Simulation summary

According to r2SCAN on HSE06 geometries, the (In$_\text{Ga}$ + Ca$_\text{Ga}$) complex in monoclinic Ga$_{2}$O$_{3}$ (charge +1, spin 1, on the Ga site with 6 O at a mean 2.00 Å and the Ga site with 6 O at a mean 2.00 Å, about C1 symmetry, nucleus: Ca with 6 O at 2.13 to 2.32 Å, part of the defect, 2.32 Å from the atom with the most spin) (remark: the isotropic part lacks core polarization) has an A$_{iso}$(⁴³Ca) of 2.77 MHz and an anisotropic ⁴³Ca hyperfine constant b (A∥ = a + 2b) of -0.26 MHz. At the r2SCAN on HSE06 geometries level, the (Ca$_\text{Y}$ + Ca$_\text{Y}$) complex in cubic Y$_{2}$O$_{3}$ (Ia$\bar{3}$) (charge -1, spin 1/2, on the Y site with 6 O at a mean 2.28 Å and the Y site with 6 O at a mean 2.28 Å, about C1 symmetry, nucleus: Ca with 6 O at 2.30 to 2.49 Å, part of the defect, 2.49 Å from the atom with the most spin) (remark: this charge is never the stable one; the isotropic part lacks core polarization) shows an A$_{iso}$(⁴³Ca) of 1.57 MHz and an anisotropic ⁴³Ca hyperfine constant b (A∥ = a + 2b) of -0.18 MHz. According to PBEsol on HSE06 geometries, the (Ca$_\text{Al}$ + Ca$_\text{Al}$) complex in wurtzite AlN (charge 0, spin 1, about C1 symmetry, nucleus: Ca with 5 N at 2.16 to 2.70 Å, part of the defect, 2.27 Å from the atom with the most spin) (remark: the isotropic part lacks core polarization) has an A$_{iso}$(⁴³Ca) of 3.97 MHz and an anisotropic ⁴³Ca hyperfine constant b (A∥ = a + 2b) of -4.57 MHz. According to r2SCAN on HSE06 geometries, the point defect Ca$_\text{Al}$ in corundum (Al$_{2}$O$_{3}$) (charge +2, spin 3/2, about C3 symmetry, nucleus: Ca with 6 O at 2.16 to 2.27 Å, part of the defect, 4.12 Å from the atom with the most spin) (remark: the ground state is unsure; the isotropic part lacks core polarization) has an A$_{iso}$(⁴³Ca) of -9.85 MHz and an anisotropic ⁴³Ca hyperfine constant b (A∥ = a + 2b) of 0.84 MHz. At the r2SCAN on HSE06 geometries level, Ca on Ga's site next to Ge on Ga's site in wurtzite GaN (P63mc) (charge +1, spin 1/2, about C1 symmetry, nucleus: Ca with 4 N at 2.19 to 2.27 Å, part of the defect, 2.25 Å from the atom with the most spin) (remark: the isotropic part lacks core polarization) shows an A$_{iso}$(⁴³Ca) of -4.66 MHz and an anisotropic ⁴³Ca hyperfine constant b (A∥ = a + 2b) of -6.54 MHz. According to PBEsol on HSE06 geometries, the (Va$_\text{O}$ + Ca$_\text{Zr}$) complex in m-ZrO$_{2}$ (charge -1, spin 1/2, on the O site with 3 Zr at a mean 2.09 Å, about C1 symmetry, nucleus: Ca with 6 O at 2.19 to 2.36 Å, part of the defect, 4.06 Å from the atom with the most spin) (remark: the isotropic part lacks core polarization) has an A$_{iso}$(⁴³Ca) of -17.2 MHz and an anisotropic ⁴³Ca hyperfine constant b (A∥ = a + 2b) of -1.77 MHz.